With r²SCAN, we obtain for W at the (11-21)[1-100] symmetric tilt grain boundary in hcp Ru (substituting for Ru 1.9 Å from the boundary plane, one solute atom per 0.84 nm²) (remark: this method missed its lab check) a segregation energy relative to a substitutional site in bulk Ru (negative = favorable segregation) of -0.11 eV. Calculations on dissociative electron ionisation of isolated Zn(GeH₃)Cl (products: ZnCl, GeH₃⁺, 2 e⁻) with PBE0-D3(BJ)//ωB97X-D3(BJ) (remark: not checked against measurements) yield a thermodynamic threshold energy at 0 K of 10.93 eV. With harmonic transition-state theory on optB88-vdW//rev-vdW-DF2, we obtain for the reaction cyclo[CCHCH2CHCHCHCHCH]* → CHCHCHCHCHCH2CHC* on Al-terminated θ-CuAl2(001) (remark: the same calculation in rev-vdW-DF2 missed its lab check on barriers) a base-10 logarithm of the forward reaction rate constant in s⁻¹ at 200 °C of 1.5, a base-10 logarithm of the forward reaction rate constant in s⁻¹ at 300 °C of 3.6, a base-10 logarithm of the forward reaction rate constant in s⁻¹ at 400 °C of 5.1 and a decadic logarithm of the backward rate coefficient in s⁻¹ at 300 °C of -0.5. With r2SCAN + T-matrix and Boltzmann transport, we obtain for an Er atom occupying a Ga lattice site (Er_Ga) in rhombohedral ZnInGaO₄ (R3m) (ordered model, neutral, averaged over directions) (remark: this method missed its lab check; the real, disordered material conducts heat much less well) a 300 K lattice thermal conductivity at a defect density of 1E17 cm-3 of 24.8 W m⁻¹ K⁻¹, a 300 K lattice thermal conductivity at a defect density of 1E18 cm-3 of 24.7 W m⁻¹ K⁻¹, a κ_lat(300 K) at a defect concentration of 1×10¹⁹ cm⁻³ of 24.0 W m⁻¹ K⁻¹, a κ_latt(300 K) at a defect concentration of 1×10²⁰ cm⁻³ of 20.2 W m⁻¹ K⁻¹ and a κ_lat(300 K) at a defect concentration of 1×10²¹ cm⁻³ of 12.4 W m⁻¹ K⁻¹.